Simulation summary

Q: What does SCAN+rVV10 give for PdPtNi2Ge2 in P4mm?
A: The DOS within ~0.2 eV of EF is 0.192 states/eV per atom.

Q: What does OFR2 give for MgCrBr₆ in R-3?
A: The DOS within ~0.2 eV of EF is 0.556 states/eV per atom, the electron spin polarization in an energy window around EF is 82.56 % and the highest spin moment of any atom is 2.620 μ_B.

Q: What does PBEsol give for Ge₆Si₃C in I-4m2 (remark: doubtful)?
A: The DOS within ~0.2 eV of EF is 0.068 states/eV per atom.

Q: What does PBEsol give for CrPt₂ in Cmcm?
A: The DOS within ~0.2 eV of EF is 1.189 states/eV per atom, the electron spin polarization in an energy window around EF is 54.58 % and the highest spin moment of any atom is 2.214 μ_B.

Q: What does LDA give for SrPdAl in P-62m?
A: The DOS within ~0.2 eV of EF is 0.562 states/eV per atom.

Task: estimate the r2SCAN result for Eu₃HgSTe₃ in R3m (+2% biaxial strain parallel to (11-20)).
Answer: DOS within ~0.2 eV of EF 1.772 states/eV per atom, electron spin polarization in an energy window around EF 96.64 %, highest spin moment of any atom 6.883 μ_B, E_strained − E_unstrained 3.755 meV per atom and average in-plane stress (tensile positive) 1.050 GPa

Q: What does PBEsol give for BaSrCrSnO₆ in F-43m?
A: The DOS within ~0.2 eV of EF is 0.486 states/eV per atom, the electron spin polarization in an energy window around EF is 100 % and the highest spin moment of any atom is 1.904 μ_B.

Q: What does PBEsol give for TaNiCo₄ in F-43m (remark: doubtful)?
A: The DOS within ~0.2 eV of EF is 1.730 states/eV per atom.

Task: estimate the PBEsol result for LaRhAl₄Si₂ in P4/mmm.
Answer: DOS within ~0.2 eV of EF 0.309 states/eV per atom, isotropic shear modulus μ (Hill approximation) 53.35 GPa, Young's modulus E in the Hill approximation 137.3 GPa, elastic constant C11 171.9 GPa, elastic constant C12 72.64 GPa and elastic constant C13 72.74 GPa

Task: estimate the r2SCAN result for BaYCu₂Pb₂ in P-3m1.
Answer: DOS within ~0.2 eV of EF 0.433 states/eV per atom

Q: What does LDA give for Hf₂CoSi₂ in C2/m?
A: The DOS within ~0.2 eV of EF is 0.649 states/eV per atom.

Task: estimate the r2SCAN+D3(BJ) result for hexagonal Sb₂Te (+4.5% [11-20]/[1-100] shear strain).
Answer: DOS within ~0.2 eV of EF 0.091 states/eV per atom, E_strained − E_unstrained 5.956 meV per atom and shear stress σs 1.318 GPa

Q: What does AM05 give for La2Pt2Pd2P3 in I-4m2?
A: The DOS within ~0.2 eV of EF is 0.239 states/eV per atom.

Q: What does PBEsol give for Cr₃Cu in Cmmm?
A: The DOS within ~0.2 eV of EF is 0.824 states/eV per atom, the avg. Fermi velocity vF is 3.710 10⁵ m/s, the isotropic shear modulus μ (Hill approximation) is 86.38 GPa, the Young's modulus E in the Hill approximation is 231.8 GPa, the Poisson's ratio from the Hill-averaged bulk and shear moduli is 0.342 and the polycrystalline longitudinal sound velocity is 6.650 km/s.

Q: What does vdW-DF-cx give for Ag₃BiSe₄ in I-42m (+2.4% biaxial strain parallel to (001))?
A: The DOS within ~0.2 eV of EF is 0.676 states/eV per atom, the E_strained − E_unstrained is 1.253 meV per atom and the average in-plane stress (tensile positive) is 0.288 GPa.

Q: What does vdW-DF-cx give for TiFe4Ir in F-43m (+2.4% uniaxial strain along [001], other dimensions held)?
A: The DOS within ~0.2 eV of EF is 1.217 states/eV per atom, the electron spin polarization in an energy window around EF is -17.37 % and the highest spin moment of any atom is 1.750 μ_B.